Simulation summary

With RPBE at r²SCAN's lattice, we obtain for a complex of C replacing O and Y replacing Hf in monoclinic hafnia [#14] (charge +3, at a 3-fold site of O, C1 symmetry, local vibrational mode: the 2nd highest of 2) (remark: its lab check passed, but had no case like this) a mode frequency (harmonic) of 1251 1/cm.

With DFT (PBEsol), we obtain for monolayer SnS in the SnS-type structure (uniaxial strain ε = +4% (armchair), other in-plane axis fixed, optimized from a polar initial guess) (remark: not checked against measurements) a vacuum-aligned VBM (upper-side vacuum) of -4.608 eV and a CBM vs. vacuum (top surface) of -3.341 eV.

With ωB97M-V//PBE0-D3(BJ), we obtain for the gas-phase reaction IrCl(PF3)2 → Ir(PF3)2 + Cl (remark: not checked against measurements) a bond strength as the dissociation enthalpy at T = 298 K of 428.7 kJ mol⁻¹, a Gibbs free energy change of the reaction at 298 K and 1 bar of 383 kJ mol⁻¹, a Gibbs free energy change of the reaction at 500 K and 1 bar of 351 kJ mol⁻¹ and a Gibbs free energy change of the reaction at 700 K and 1 bar of 318 kJ mol⁻¹.

Calculations on Hf replacing In in indium gallium zinc oxide [#160] (ordered cell, defect charge +1, defect density 1e20 cm⁻³, scattering by free carriers not included) with HSE06 (partly with r²SCAN force constants) + T-matrix and Boltzmann transport (remark: the same calculation in r2SCAN missed its lab check on dopants that give free carriers; the defect's scattering is probably a little low; the real, disordered material conducts heat much less well) yield an average phonon-defect scattering rate at 0.5 THz due to force-constant changes only of 0.0030 ns⁻¹, an average phonon-defect scattering rate at 1 THz due to force-constant changes only of 0.045 ns⁻¹, an average phonon-defect scattering rate at 1.5 THz due to force-constant changes only of 0.36 ns⁻¹, an average phonon-defect scattering rate at 2 THz due to force-constant changes only of 3.5 ns⁻¹, an average phonon-defect scattering rate at 3 THz due to force-constant changes only of 39 ns⁻¹ and an average phonon-defect scattering rate at 4 THz due to force-constant changes only of 34 ns⁻¹.

With r²SCAN with HSE06 band edges, we obtain for S replacing O in cubic yttria [#206] (best-case growth conditions for incorporation, μ_S = -4.68 eV and μ_O = -6.46 eV with the elemental standard states as zero) (remark: an unsure finite-size correction; not checked against measurements) a defect formation energy ΔH$_{D}$,q (q = +6, E$_{F}$ = E$_{V}$) of -4.80 eV, a defect formation energy ΔH$_{D}$,q (q = +5, E$_{F}$ = E$_{V}$) of -3.13 eV, a defect formation energy ΔH$_{D}$,q (q = +4, E$_{F}$ = E$_{V}$) of -3.06 eV and a defect formation energy ΔH$_{D}$,q (q = +3, E$_{F}$ = E$_{V}$) of -1.47 eV.

Calculations on near-interfacial H_i defect in an a-HfO$_{2}$/a-SiO$_{2}$ stack (depth of 3.8 Å in amorphous HfO$_{2}$ from interface 1, 1 O neighbor(s) in charge state +1, 3 Hf neighbor(s) in charge state -1) with HSE06 hybrid DFT (remark: one site in one model; this method missed its lab check) yield a 1H isotropic hyperfine interaction at the main spin-bearing atom, charge state 0 of 1376.0 MHz.

Calculations on an In atom (bonded to 6 O; 3.57 Å from the defect) at interstitial H (charge -1; as H on metal; nearest metals Ga at 1.7 Å, Ga at 1.8 Å, In at 2.7 Å, Zn at 3.0 Å and Ga at 3.3 Å) in amorphous In-Ga-Zn oxide (In:Ga:Zn = 2:1:2) with r2SCAN meta-GGA (remark: not checked against measurements; a learned potential made the glass; usually not the lowest form at this charge; without the cell's charged background, about 0.2 eV higher per unit of positive charge; with the core hole its sign may differ) yield an initial-state contribution to the In 1s binding energy shift from the average over In atoms in the defect-free film of -0.26 eV and an In 1s binding energy shift without final-state effects, relative to the same atom in the absence of the defect of -0.09 eV.

With r²SCAN+rVV10, we obtain for a free-standing (01-11) film of 2 cation layers cut from hexagonal (P-3m1) La2O3 (indexed on a 3.9 × 3.9 × 6.1 Å cell, bare) (remark: not checked against measurements) a mean cation Bader charge Q$_{B}$ in cation layer 1 from the surface, averaged over the upper and lower faces of 2.07 e.